DFT results

the Boltzmann equation for a metal (r2SCAN, scaled by Ziman's formula, with PBEsol's spin-orbit correction) gives La4GeTe3 (space group I4/mmm, #139) a r2SCAN Ziman electron-phonon resistivity at 77 K, SOC-corrected where applicable of 5.81 μΩ·cm.

the Boltzmann equation for a metal (r2SCAN, scaled by Ziman's formula, with PBEsol's spin-orbit correction) predicts that CaLaSn2 (space group Amm2, #38) has a r2SCAN Ziman electron-phonon resistivity at 77 K, SOC-corrected where applicable of 17.52 μΩ·cm.

the Boltzmann equation for a metal (r2SCAN, scaled by Ziman's formula, with PBEsol's spin-orbit correction) predicts that Y3Zr2Sb3 (space group P4/mmm, #123) (spin-orbit: if heavy) has a r2SCAN Ziman electron-phonon resistivity at 77 K, SOC-corrected where applicable of 7.86 μΩ·cm.

the Boltzmann equation for a metal (r2SCAN, scaled by Ziman's formula, with PBEsol's spin-orbit correction) gives ordered Hf0.5Zr0.5N (space group P4/mmm, #123) a r2SCAN Ziman electron-phonon resistivity at 77 K, SOC-corrected where applicable of 1.79 μΩ·cm.

the Boltzmann equation for a metal (r2SCAN, scaled by Ziman's formula, with PBEsol's spin-orbit correction) predicts that LiMgPtSn (space group F-43m, #216) has a r2SCAN Ziman electron-phonon resistivity at 77 K, SOC-corrected where applicable of 1.84 μΩ·cm.

the Boltzmann equation for a metal (r2SCAN, scaled by Ziman's formula, with PBEsol's spin-orbit correction) predicts that Sc3Ir3Ge2B (space group P-62m, #189) has a r2SCAN Ziman electron-phonon resistivity at 77 K, SOC-corrected where applicable of 5.26 μΩ·cm.

the Boltzmann equation for a metal (r2SCAN, scaled by Ziman's formula, with PBEsol's spin-orbit correction) gives Hf2ZnC (space group Cmcm, #63) a r2SCAN Ziman electron-phonon resistivity at 77 K, SOC-corrected where applicable of 5.23 μΩ·cm.

the Boltzmann equation for a metal (r2SCAN, scaled by Ziman's formula, with PBEsol's spin-orbit correction) predicts that NiIrP (space group F-43m, #216) has a r2SCAN Ziman electron-phonon resistivity at 77 K, SOC-corrected where applicable of 1.67 μΩ·cm.